formula	case	method	remark	Et − EV (+1/-1, ML WS2) [eV]	Et − EV (-1/-2, ML WS2) [eV]
V_S + Cl near the interface of amorphous HfO2 on single-layer WS2	1.5 Å from interface 1 in monolayer WS2	r²SCAN+rVV10	one site in one model; includes a wider rearrangement of the stack; its depth differs with its charge; the same calculation in HSE06 missed its lab check	1.15	1.36